Calculations on IrOsVZn in P4/nmm with r²SCAN yield an E_f of -0.36 eV atom⁻¹.
Calculations on AlO8Ti3 in Pmmn with HSE yield an E_f of -2.93 eV atom⁻¹.
With r2SCAN+rVV10, we obtain for BaSb2Te4 in C2/m an E_f of -0.63 eV atom⁻¹.
Calculations on BaS2Y in R-3m with GGA-PBEsol yield an E_f of -2.14 eV atom⁻¹.
Calculations on Ba23CuO30Sr6 in P1 with PBE0 yield an E_f of -2.54 eV atom⁻¹.
Calculations on ClLaMoO4 in P21/c with r²SCAN yield an E_f of -2.78 eV atom⁻¹.
Calculations on N2TeZr2 in P-3m1 with r²SCAN yield an E_f of -1.65 eV atom⁻¹.
Calculations on KMo6O12 in I4/m with HSE yield an E_f of -1.92 eV atom⁻¹.
Calculations on YPt2Cu6Au4 in Immm with r²SCAN yield an E_f of -0.32 eV atom⁻¹.
Calculations on AsN4Pa3 in R-3m with r²SCAN yield an E_f of -1.91 eV atom⁻¹.
Calculations on Cs2DyLuSe2S2 in Pm with r2SCAN+rVV10 yield an E_f of -2.07 eV atom⁻¹.
With r²SCAN, we obtain for MnFe3Al4 in I4/mmm an E_f of -0.21 eV atom⁻¹.
With r²SCAN, we obtain for Fe3NbNiSc in R3m an E_f of -0.12 eV atom⁻¹.
With r2SCAN+rVV10, we obtain for GaN4SbZn2 in Pna21 an E_f of -0.22 eV atom⁻¹.
Calculations on HgPd5 in C2/m with DFT-LDA yield an E_f of -0.10 eV atom⁻¹.
Calculations on Ga2Ge2Ir2Ni in P4/mmm with r²SCAN yield an E_f of -0.20 eV atom⁻¹.
With HSE, we obtain for LiCuAl2Se2S2 in C2 an E_f of -1.11 eV atom⁻¹.
Calculations on Sb2Te in R-3m with r2SCAN+rVV10 yield an E_f of -0.05 eV atom⁻¹.
Calculations on Rb31Ga(BF4)2Br24Cl6 in R3m with r2SCAN+rVV10 yield an E_f of -2.20 eV atom⁻¹.
Calculations on K3Sc4Te8 in C2/m with r2SCAN+rVV10 yield an E_f of -1.39 eV atom⁻¹.
Calculations on Hf2O6Ti in P21/c with r2SCAN0 yield an E_f of -3.69 eV atom⁻¹.
Calculations on As4H2S5 in P-1 (without spin polarization) with r2SCAN+rVV10 yield an E_f of -0.15 eV atom⁻¹.
Calculations on Zr2N2Po in P21/m with r2SCAN+rVV10 yield an E_f of -1.58 eV atom⁻¹.
Calculations on C5OTi6 in P4/mmm with r²SCAN yield an E_f of -1.30 eV atom⁻¹.
With GGA-PBEsol, we obtain for Ba4Cs2Ge6Hf2N17Sc20 in I4/mmm an E_f of -1.53 eV atom⁻¹.
With r²SCAN, we obtain for Ba8O15 in C2/m an E_f of -2.14 eV atom⁻¹.
With r²SCAN, we obtain for Sc7Hg4B12 in R-3m an E_f of -0.73 eV atom⁻¹.
Calculations on BeCo3Si2 in P212121 with r²SCAN yield an E_f of -0.41 eV atom⁻¹.
With r²SCAN, we obtain for CaGaN3Si in Cc an E_f of -1.18 eV atom⁻¹.
Calculations on Bi3F11In2O2 in Pnma with r2SCAN+rVV10 yield an E_f of -2.51 eV atom⁻¹.
Calculations on OsSi2P4 in Pc with SCAN yield an E_f of -0.39 eV atom⁻¹.
Calculations on Hg3Te2Se in C2 with r2SCAN+rVV10 yield an E_f of -0.18 eV atom⁻¹.